When AgLiCs2Br2Cl2 in Pmm2, no. 25 is calculated with MACE-MPA-0 (machine-learned potential) (remark: doubtful: the cell and its end members may not have kept one structure), the energy of mixing ΔE_mix (reference states: Cs2LiAgBr4 and Cs2LiAgCl4, both in space group P4mm) is 9.428 meV/atom.